DFT results

Crystal	Case	Theory	Remark	Relative enthalpy at 298 K (vs. separated reactants) [kJ/mol]
pre-reaction complex of the gas-phase insertion TaF₅ + SiHCl → Ta(SiHClF)F₄	singlet spin state	r2SCAN-D4//ωB97X-D3(BJ)	not checked against measurements	-84.2
complex of Ir(C₂H₅)(CO)₃ with Al(C₂H₅)₂Cl formed when IrCl(CO)₃ and Al(C₂H₅)₃ exchange ligands in the gas phase	singlet spin state	r2SCAN-D4//ωB97X-D3(BJ)	not checked against measurements	-145.1
intermediate in the insertion reaction WF₆ + SiHCl → W(SiHClF)F₅ in the gas phase	2S+1 = 1, bonds present: old and new, off-path structure	PBE0-D3(BJ)//ωB97X-D3(BJ)	not checked against measurements	-49.7
pre-reaction complex of the gas-phase oxidative addition Ru(CO)₄ + HBr → RuHBr(CO)₄	singlet spin state	PBE0-D3(BJ)//ωB97X-D3(BJ)	not checked against measurements	-32.9
gas-phase Rh(acac)(CO)···HBr adduct preceding oxidative addition to RhH(acac)Br(CO)	singlet; acac: acetylacetonate	ωB97M-V//ωB97X-D3(BJ)	not checked against measurements	-80.9
product complex of the gas-phase protolysis Rh(acac)(cod) + HN(CH3)2 → Rh(N(CH3)2)(cod) + Hacac	singlet; Hacac: acetylacetone (enol), acac: acetylacetonate, cod: 1,5-cyclooctadiene	r2SCAN-D4//ωB97X-D3(BJ)	not checked against measurements	85.5
pre-reactive complex for the protonolysis reaction Hf(OH)I₃ + H₂O → Hf(OH)₂I₂ + HI in the gas phase	singlet spin state	PW6B95-D3(BJ)//ωB97X-D3(BJ)	not checked against measurements	-62.4
pre-reactive complex for the protonolysis reaction RuOF₄ + H₂O₂ → RuO(OOH)F₃ + HF in the gas phase	singlet spin state	PBE0-D3(BJ)//ωB97X-D3(BJ) (ωB97X-V for some structures)	not checked against measurements	-42.8
reactant complex of the gas-phase silylation Sc(N(CH3)2)3 + SiH4 → Sc(N(CH3)2)2(SiH3) + HN(CH3)2	singlet spin state	ωB97M-V//ωB97X-D3(BJ)	not checked against measurements	-31.2
intermediate of the gas-phase ligand exchange Ru(EtCp)(dmpd) + AlCl3 → Ru(dmpd)Cl + Al(EtCp)Cl2	singlet, with both the old and the new bonds; dmpd: 2,4-dimethylpentadienyl	PW6B95-D3(BJ)//ωB97X-D3(BJ)	not checked against measurements	-4.9
intermediate complex in the gas-phase addition reaction of CrO₂Cl₂ with BCl₃ giving CrO(BCl₂O)Cl₃	singlet, with both the reactant and the product bonds	ωB97M-V//ωB97X-D3(BJ)	not checked against measurements	65.6
reactant complex of the gas-phase protolysis MoHCp(CO)3 + HCOOH → Mo(HCOO)Cp(CO)3 + H2	singlet spin state	r2SCAN-D4//ωB97X-D3(BJ)	not checked against measurements	-19.4
the reactant complex of the gas-phase insertion MoOCl4 + GeH2 → MoO(GeH2Cl)Cl3	singlet	PBE0-D3(BJ)//ωB97X-D3(BJ)	not checked against measurements	-92.2
reactant-side complex (gas-phase ligand exchange, WBr₅ + Al(CH₃)₃ → W(CH₃)Br₄ + Al(CH₃)₂Br)	S = 1/2	ωB97M-V//ωB97X-D3(BJ)	not checked against measurements; strong spin-orbit coupling is left out	-33.2
reactant complex of the gas-phase abstraction Cu(iPr-amd) + Cl → Cu(CH3CH(CH3)NC(CH2)NCH(CH3)CH3) + HCl	doublet; iPr-amd: N,N'-diisopropylacetamidinate	ωB97M-V//ωB97X-D3(BJ)	not checked against measurements	-323.5
the reactant complex of the gas-phase abstraction ReF6 + SiCl3 → ReF5 + SiCl3F	triplet	ωB97M-V//ωB97X-D3(BJ)	not checked against measurements; strong spin-orbit coupling is left out	-4.6
complex of TaH₂I₃ with AlH₂I formed when TaHI₄ and AlH₃ exchange ligands in the gas phase	singlet spin state	r2SCAN-D4//ωB97X-D3(BJ)	not checked against measurements	-131.5
pre-reaction complex of the gas-phase insertion CuI + SiCl₂ → Cu(SiCl₂I)	singlet spin state	ωB97M-V//ωB97X-D3(BJ)	not checked against measurements	-126.2
the reactant complex of the gas-phase protolysis NbClF4 + HCl → NbCl2F3 + HF	singlet	r2SCAN-D4//ωB97X-D3(BJ)	not checked against measurements	-24.2
the product complex of the gas-phase abstraction Ti(N(CH3)2)2Cl2 + SiH3 → Ti(N(CH3)2)2Cl + SiH3Cl	doublet	PW6B95-D3(BJ)//ωB97X-D3(BJ)	not checked against measurements	-59.6
the product complex of the gas-phase ligand exchange Cu(dmap)2 + SiH2I2 → Cu(dmap)I + SiH2IOCH(CH2N(CH3)2)(CH3)	doublet; dmap: 1-dimethylamino-2-propoxide	PW6B95-D3(BJ)//ωB97X-D3(BJ)	not checked against measurements	-162.2
complex of Al(CH₃)F₂ with In(CH₃)₂F formed when AlF₃ and In(CH₃)₃ exchange ligands in the gas phase	singlet spin state	r2SCAN-D4//ωB97X-D3(BJ)	not checked against measurements	-188.3
reactant complex of the gas-phase abstraction Rh(MeCp)(chd) + CH3 → Rh(cyclo[C(CH2)CHCHCHCH])(chd) + CH4	doublet; chd: 1,3-cyclohexadiene	r2SCAN-D4//ωB97X-D3(BJ)	not checked against measurements	-1.6
intermediate of the gas-phase reaction Ru(C2H5)Cp(CO)2 + HOSiH2OSiH2OH → Ru(OSiH2OSiH2OH)Cp(CO)2 + C2H6	singlet, whose only reacting bonds are the old Ru-C and the old H-O and the new H-C; path: proton relay through the neighboring OH; second reactant: a molecular model of a pair of neighbouring silanols; surface modeled: silica	r2SCAN-D4//ωB97X-D3(BJ)	not checked against measurements	121.4
the reactant complex of the gas-phase ligand exchange TiHBr3 + AlH3 → TiH2Br2 + AlH2Br	singlet	PBE0-D3(BJ)//ωB97X-D3(BJ)	not checked against measurements	-142.9
the reactant complex of the gas-phase ligand exchange RhF6 + Zn(C2H5)2 → Rh(C2H5)F5 + Zn(C2H5)F	quartet	ωB97M-V//ωB97X-D3(BJ)	not checked against measurements	-436.2
pre-reactive complex for the protonolysis reaction Ta(CH₃O)₃F₂ + CH₃OH → Ta(CH₃O)₄F + HF in the gas phase	singlet spin state	PBE0-D3(BJ)//ωB97X-D3(BJ)	not checked against measurements	-67.3
pre-reactive complex for the protonolysis reaction Ti(CH₃)Cl₃ + HCOOH → Ti(HCOO)(CH₃)Cl₂ + HCl in the gas phase	singlet spin state	r2SCAN-D4//ωB97X-D3(BJ)	not checked against measurements	-42.6
reactant complex of the gas-phase ligand exchange Ir(Me-amd)(CO)2 + AlCl3 → IrCl(CO)2 + Al(Me-amd)Cl2	singlet; Me-amd: N,N'-dimethylacetamidinate	PBE0-D3(BJ)//ωB97X-D3(BJ)	not checked against measurements	-156.0
product complex of the gas-phase protolysis Cu(P(CH3)3)(acac) + HI → Cu(P(CH3)3)I + Hacac	singlet; Hacac: acetylacetone (enol), acac: acetylacetonate	PBE0-D3(BJ)//ωB97X-D3(BJ)	not checked against measurements	-121.4
reactant-side complex (gas-phase ligand exchange, MoBr₄ + SiH(CH₃)₃ → MoHBr₃ + SiBr(CH₃)₃)	2S+1 = 3	r2SCAN-D4//ωB97X-D3(BJ)	not checked against measurements	-35.2
reactant-side complex (gas-phase ligand exchange, NiCl₂ + Al(C₂H₅)₃ → Ni(C₂H₅)Cl + Al(C₂H₅)₂Cl)	2S+1 = 3	PBE0-D3(BJ)//ωB97X-D3(BJ)	not checked against measurements	-39.4